DFT results

formula	case	functional	remark	result
N_O defect in amorphous InGaZnO$_{4}$	threefold O site in the pristine host, with Ga at 1.81 Å, Zn at 2.00 Å and In at 2.10 Å	HSE06 (relaxed in HSE06)	a learned potential made the glass; not checked against measurements, and a related check on crystals missed; one site in one model	transition level below conduction band (+1/0) 0.73 eV; transition level below conduction band (0/-1) 0.80 eV; transition level above valence band (+1/-1) 1.66 eV; transition level above valence band (+1/0) 1.69 eV; transition level above valence band (0/-1) 1.62 eV
an adatom of F on free-standing monolayer h-BN	-	rev-vdW-DF2	the conduction band edge is a weakly bound state; such values missed their lab check	transition level below conduction band (0/-1) 3.35 eV